Computed values

According to HISS, O vacancy with added H near the amorphous HfO2/amorphous Al2O3 interface (5.0 Å into the amorphous Al2O3 from interface 1) (remark: one site in one model; a metastable level in HSE06; the glass itself may hold the carrier; the passivant doesn't stay bonded at the defect; the same calculation in HSE06 missed its lab check) has a Fermi level above the amorphous HfO2 VBM at which charge states +2 and +1 have equal formation energy of 0.86 eV.

At the r²SCAN+rVV10 level, the band of the rock of CH3 bonded to Si (mixed with the antisymmetric Si-C stretch of CH3 bonded to Si; the 2nd highest in wavenumber of 3 such; 2 modes per cell) at the reacting site before the step O-SiMe3* + HfCl4 → O-HfCl3* + SiMe3Cl (earlier: SiMe3(NMe2) binds at O-H and loses NMe2 as HNMe2) on SiO2(101) (α-cristobalite, 4.9 single silanols/nm²) (1.6 nm² cell) (remark: such values missed their lab check in r2SCAN+rVV10) shows a harmonic vibrational frequency of the band's lowest mode of 758 1/cm and a harmonic wavenumber of the highest mode in the band of 768 1/cm.

According to r²SCAN+rVV10, zirconium-doped wurtzite Al0.75Sc0.25N (6.25% of the cation sites) with 2.08% compensating cation vacancies ((0001) film at +2% biaxial strain, one quasi-random Al32Sc12Zr3N48 cell, uniform polarization reversal through the layered hexagonal structure) (remark: this method missed its lab check; real films switch at far lower fields) has an E_c,int from the path's maximum slope, forward direction of 13.0 MV/cm and an E_c,int from the path's maximum slope, backward direction of 12.2 MV/cm.

At the PBEsol on HSE06 geometries level, Se on O's site in monoclinic HfO2 (space group P21/c) (charge -1, spin 1/2, on the O site with 3 Hf at a mean 2.08 Å, about C1 symmetry, nucleus: Hf with 6 O at 2.13 to 2.25 Å and 1 Se at 2.47 Å, with the most spin) shows a N↑ − N↓ in the atom's Voronoi cell of 0.263 electrons.

At the PBEsol on r²SCAN geometries level, vacancy-mediated migration of Ni in cubic NbC (space group Fm-3m, #225) (on Nb's site, paired with a vacancy of Nb) (remark: not checked against measurements; the ideal crystal is unstable in this method; a lower path may be missing; activation energies built on it missed their lab check) shows an activation energy for migration in three dimensions of 3.85 eV and a peak energy of the highest impurity–vacancy exchange step, measured from the most strongly bound impurity–vacancy pair of 0.56 eV.

At the DFT-HSE06 level, an O interstitial near the SiO2/GaN(1-100) interface (0.7 Å into the amorphous SiO2 from interface 1, bonded to 2 Ga + 1 Si at charge +2, bonded to 1 Ga + 1 Si at charge -2) (remark: one site in one model; a metastable level; this method missed its lab check) shows a trap energy E_T − E_v in GaN band-edge reference, vertical transition -1 → -2 of 4.20 eV, a structural relaxation energy after vertical charging, q = -1 to q = -2 of 1.14 eV, a trap energy E_T − E_v in GaN band-edge reference, vertical transition -2 → -1 of 2.05 eV, a structural relaxation energy after vertical charging, q = -2 to q = -1 of 1.01 eV and a mass-weighted displacement ΔQ between charge states -1 and -2 of 2.7 amu^½ Å.

According to PBEsol ΔSCF on HSE06 geometries, an O atom (bonded to 2 Si at 1.72 to 1.73 Å and 1 In at 2.19 Å; 4.6 Å from the defect's centre; 0.3 Å into the amorphous SiO2 from the interface) at an O vacancy (charge +2; 2.9 Å into the amorphous SiO2 from the interface) in a stack of model 2 of an amorphous SiO2 film on amorphous InGaZnO4 (remark: atoms' shifts narrowly missed their lab check; one small model of the interface; includes a wider rearrangement of the stack; atoms move off their sites) has a core-hole screening contribution to the O 1s shift with respect to the same atom in the absence of the defect of 0.22 eV.

According to harmonic transition-state theory on optB88-vdW//rev-vdW-DF2, the reaction TiCpCl3* + Si* → TiCpCl2* + SiCl* on Si-terminated TiSi(210) (axes b < c < a) (remark: the same calculation in rev-vdW-DF2 missed its lab check on barriers; the saddle is only one stage's, and another may be higher; DFT didn't follow the whole path) has a common logarithm of the rate constant of the forward reaction in s⁻¹ per site, at 200 °C and unit coverages of 5.6, a common logarithm of the rate constant of the forward reaction in s⁻¹ per site, at 300 °C and unit coverages of 6.7, a common logarithm of the rate constant of the forward reaction in s⁻¹ per site, at 400 °C and unit coverages of 7.6 and a log10 of the reverse reaction rate per site in s⁻¹ at unit coverages and 300 °C of 5.1.

According to HSE06 on r²SCAN geometries, an O atom (bonded to 2 Ga and 1 Zn; 3.89 Å from the defect) at interstitial H (charge -1; as H on metal; nearest metals Ga at 1.6 Å, Zn at 2.3 Å, Zn at 2.4 Å, Ga at 2.7 Å and Zn at 3.1 Å) in amorphous InGaZnO_x (In/Ga/Zn molar ratio 1/3/2) (remark: such values missed their lab check; a learned potential made the glass; usually not the lowest form at this charge) has a NQCC C_Q for ¹⁷O of 4.75 MHz.

At the DD-r²SCAN level, N_P–V_Ga in GaP (in its lowest form at each charge) (remark: not checked against measurements) shows a minimum principal component of the elastic dipole tensor, charge state -1, Fermi level at the valence band maximum (positive for expansion) of -17.3 eV, a middle principal elastic dipole moment at charge -1, Fermi level at VBM (sign convention: positive expands the crystal) of -17.3 eV and a highest principal component of the elastic dipole tensor, P_max (charge state -1, Fermi level at the valence band maximum, positive for expansion of the host) of -2.9 eV.

According to optB86b-vdW on r²SCAN geometries, the point defect In_i in orthorhombic Ni2Si (space group Pnma, #62) (remark: not checked against measurements; it pushes an atom of Si off its site) has a solution energy of In relative to bulk In of 4.84 eV.

At the optB88-vdW//rev-vdW-DF2 level, the reaction Ni(Me-amd)* + H* → Ni* + HMe-amd* on Al-terminated NiAl(100) (HMe-amd: N,N'-dimethylacetamidine, Me-amd: N,N'-dimethylacetamidinate) (remark: the same calculation in rev-vdW-DF2 missed its lab check) shows an activation barrier with respect to the separately adsorbed reactants of 1.51 eV.